{"compound": "scandium titanium boride (ScTiB4)", "space_group": "#191", "method": "DFT-PBEsol", "bulk resistivity × MFP, basal plane [10⁻¹⁶ Ω m²]": 10.53, "ρ0 × λ (∥ c) [10⁻¹⁶ Ω m²]": 12.51, "νH": 0.113, "polycrystalline longitudinal sound velocity [km s⁻¹]": 11.50, "vt (polycrystal) [km s⁻¹]": 7.595, "θD from elastic constants [K]": 1187, "measured": "Sc0.5Ti0.5B2 (alloy, P6/mmm): Debye temperature 1060 K (calorimetric)"}
{"compound": "MoB3 (molybdenum triboride)", "space_group": "#166", "system": "+2.4% (0001) biaxial strain", "method": "DFT-r2SCAN", "lowest optical phonon frequency at Γ (imaginary shown as negative) [cm⁻¹]": 240.3}